Computed values

Ca2PdSi3 (P6/mmm) by r2SCAN meta-GGA → imaginary dielectric function ε_2 (interband only) at 3 eV 13, imaginary dielectric function ε_2 (interband only) at 5 eV 5.8
CuPtZrSc (#216) by r2SCAN meta-GGA → CIELAB lightness L* 67, a* 6, CIE b* 10, CIELAB chroma C* 12